Computed values

Crystal, Method, Remark, Result
isolated Ir adatom at an W-alloyed A-type step edge on Ir(111) (W in alternate edge sites), transition-state theory on RPBE with r2SCAN+rVV10's prefactor, "the same calculation in r2SCAN+rVV10 missed its lab check on barriers; the added element's arrangement is assumed; the prefactor is assumed, and may be tenfold off", step-down rate per path via exchange with a step-edge atom at 25 °C 7800 s⁻¹; step-down rate per path via exchange with a step-edge atom at 100 °C 400000 s⁻¹; step-down rate per path via exchange with a step-edge atom at 250 °C 3.6e+07 s⁻¹; step-down rate per path via exchange with a step-edge atom at 400 °C 4.3e+08 s⁻¹
"a single Cu adatom at a B step (with a triangular microfacet), with Mg in every second site of its edge, of Cu(111)", transition-state theory on r2SCAN+rVV10, "this method missed its lab check on barriers; the adatom is metastable, as it's lower once it enters or rearranges the surface; the added element's arrangement is assumed; the prefactor is assumed, and may be tenfold off", step-down rate per path via exchange with a step-edge atom at 25 °C 2e+09 s⁻¹; step-down rate per path via exchange with a step-edge atom at 100 °C 8e+09 s⁻¹; step-down rate per path via exchange with a step-edge atom at 250 °C 3.9e+10 s⁻¹; step-down rate per path via exchange with a step-edge atom at 400 °C 9.4e+10 s⁻¹
isolated Cu(ads) at step B (triangular microfacet) of Al(111), transition-state theory on r2SCAN+rVV10, "this method missed its lab check on barriers; the prefactor is assumed, and may be tenfold off; only a scale, as the barrier is under 3 kT", step-down rate per path via exchange with a step-edge atom at 25 °C 1.6e+12 s⁻¹; step-down rate per path via exchange with a step-edge atom at 100 °C 1.8e+12 s⁻¹; step-down rate per path via exchange with a step-edge atom at 250 °C 2e+12 s⁻¹; step-down rate per path via exchange with a step-edge atom at 400 °C 2.1e+12 s⁻¹
isolated Rh adatom at an Ni-alloyed A-type step edge on Rh(111) (Ni in alternate edge sites), transition-state theory on r2SCAN+rVV10 with PBEsol's prefactor, "this method missed its lab check on barriers; the slab's magnetism may be an artefact; the added element's arrangement is assumed; the prefactor is assumed, and may be tenfold off", step-down rate per path via exchange with a step-edge atom at 25 °C 2.2e+09 s⁻¹; step-down rate per path via exchange with a step-edge atom at 100 °C 9e+09 s⁻¹; step-down rate per path via exchange with a step-edge atom at 250 °C 4.5e+10 s⁻¹; step-down rate per path via exchange with a step-edge atom at 400 °C 1.1e+11 s⁻¹
a single Mo adatom at an A step (with a square microfacet) of Co(0001), transition-state theory on RPBE, "the same calculation in r2SCAN+rVV10 missed its lab check on barriers; functionals disagree on its spin; the prefactor is assumed, and may be tenfold off", step-down rate per path via exchange with a step-edge atom at 25 °C 1.5e+10 s⁻¹; step-down rate per path via exchange with a step-edge atom at 100 °C 4.3e+10 s⁻¹; step-down rate per path via exchange with a step-edge atom at 250 °C 1.5e+11 s⁻¹
"single Mo adatom at an Zn-substituted close-packed step of Mo(110), with every second edge atom replaced by Zn", transition-state theory on RPBE with r2SCAN+rVV10's prefactor, "the same calculation in r2SCAN+rVV10 missed its lab check on barriers; the adatom is metastable, as it's lower once it enters or rearranges the surface; the added element's arrangement is assumed; the prefactor is assumed, and may be tenfold off", step-down rate per path via exchange with a step-edge atom at 25 °C 630 s⁻¹; step-down rate per path via exchange with a step-edge atom at 100 °C 51000 s⁻¹; step-down rate per path via exchange with a step-edge atom at 250 °C 7.6e+06 s⁻¹; step-down rate per path via exchange with a step-edge atom at 400 °C 1.2e+08 s⁻¹
single Ru adatom at a square-microfacet (A-type) step on Ru(0001) with Cu occupying every third site along its edge, transition-state theory on RPBE with PBEsol's prefactor, "the same calculation in r2SCAN+rVV10 missed its lab check on barriers; the added element's arrangement is assumed; the prefactor is assumed, and may be tenfold off", step-down rate per path via exchange with a step-edge atom at 25 °C 30000 s⁻¹; step-down rate per path via exchange with a step-edge atom at 100 °C 1.2e+06 s⁻¹; step-down rate per path via exchange with a step-edge atom at 250 °C 8.6e+07 s⁻¹; step-down rate per path via exchange with a step-edge atom at 400 °C 9.1e+08 s⁻¹
a single Mo adatom at a B step (with a triangular microfacet) of Au(111), transition-state theory on PBEsol with r2SCAN+rVV10's prefactor, "the same calculation in r2SCAN+rVV10 missed its lab check on barriers; the adatom is metastable, as it's lower once it enters or rearranges the surface; the prefactor is assumed, and may be tenfold off; only a scale, as the barrier is under 3 kT", step-down rate per path via exchange with a step-edge atom at 25 °C 6.7e+11 s⁻¹; step-down rate per path via exchange with a step-edge atom at 100 °C 7.5e+11 s⁻¹; step-down rate per path via exchange with a step-edge atom at 250 °C 8.7e+11 s⁻¹; step-down rate per path via exchange with a step-edge atom at 400 °C 9.4e+11 s⁻¹